With r²SCAN, we obtain for a Ga atom (bonded to 5 O; 3.90 Å from the defect) at interstitial H (charge -1; as a hydroxyl; nearest metals In at 2.5 Å, In at 2.7 Å, Ga at 2.9 Å, In at 3.0 Å and Ga at 3.0 Å) in low-density amorphous InGaZnO4 (5.53 g/cm³) (remark: such values missed their lab check; a learned potential made the glass; it may ionize in a larger cell; metals trap two of the electrons, and in HSE06 such forms are almost never as stable as charge +1) a nuclear quadrupole coupling constant C_Q of ⁷¹Ga of -11.5 MHz and a quadrupolar asymmetry of 0.59.